ωB97X-D3(BJ) run on gas-phase abstraction Ir(acac)3 + OH → Ir(CH3C(O)CHC(CH2)O)(acac)2 + H2O, acac: acetylacetonate finished: reaction entropy at 298 K and 1 bar = 15.9 J/(mol K), zero-point contribution to the reaction enthalpy = -1.4 kJ/mol